At the PBEsol+DMFT level, a substitutional Cr impurity at the Fe site in hexagonal FeGe (1 in 18) shows a largest lasting moment of a d shell in the paramagnet of 1.167 μB and a largest instantaneous moment of a d shell of 2.102 μB.
According to PET-OMat-S (machine-learned potential), neutral S on the Se site (site 1 of 3) in Sn₂TaS₃Se₃ (space group P3m1) (36-atom cell, from the pure elements) (remark: doubtful: it includes the strain energy of another functional's geometry) has a formation energy of -0.27 eV.